Calculated properties

Crystal, System, Theory, Remark, "Arrhenius activation energy at 400 °C, relative to the adsorbed state [eV]", Base-10 logarithm of the unimolecular rate constant from the adsorbed state in s⁻¹ at 400 °C, log10 of the reaction probability at 400 °C
hydroxylated monoclinic ZrO2(-111) with 4.5 bridging OH nm⁻², "reaction [C4H10O3P]H* + MoO2Cl2 → [C4H10O3P]MoO2Cl* + HCl at a full inhibitor layer of butylphosphonic acid (bound by BuPO3H2 + OH* → PC4H10O3* + H2O; 4.5 per nm²), 1.33 nm² slab cell, gas phase at 10 Pa", transition-state theory on optB88-vdW//r2SCAN+rVV10, not checked against measurements; an unconfirmed saddle; the reference layer relaxed to a lower form; with estimated vibrations, 0.79, 6.5, -6.1